compound & symmetry & method & bulk modulus [GPa] \\
\hline
YCr2B6 & Immm & r²SCAN & 205 \\
Y2PdCu3Ge4 & P-4m2 & r²SCAN & 112 \\
Bi2CoGaO6 & Cm & r²SCAN+U & 88 \\
GeIrNb & Pnma & r²SCAN & 242 \\
Ca3Sb3Sr & P213 & r²SCAN+rVV10 & 41 \\
Hf2Ni2AlBi & I-42d & r²SCAN & 130 \\
NiYZn2 & Cmcm & r²SCAN & 91 \\
Y2Ti2O5Se2 & I4/mmm & r²SCAN & 78 \\
NpCl3 & P63/m & r²SCAN+rVV10 & 41 \\
TaV3Ga2C2 & P3m1 & r²SCAN & 191 \\
TiNbPt2 & P4/mmm & r²SCAN & 229 \\
Ca3Ga8Pt3 & C2/m & r²SCAN & 91 \\
MnNb4O12 & P1 & r²SCAN+U & 90 \\
NRuV2 & P63/mmc & r²SCAN & 289 \\
Ca2ZrSi4O12 & P21/m & r²SCAN & 92 \\
dicopper tin trisulfide & Fdd2 & r²SCAN & 75 \\
AgCuHgSe4Si & I-4 & r²SCAN & 60 \\
HfPtSi2 & Cmcm & r²SCAN & 174 \\
Zr5Pb3Ge & P63/mcm & r²SCAN & 109 \\
Zr5Ga6 & Cmmm & r²SCAN & 120 \\
NbZn7 & Fm-3m & r²SCAN & 107 \\
Mn5Nb4W & P4/mmm & r²SCAN & 246 \\
EuIn2Rh & Cmcm & r²SCAN & 70 \\
LaO9Ta3 & C2/m & r²SCAN & 221 \\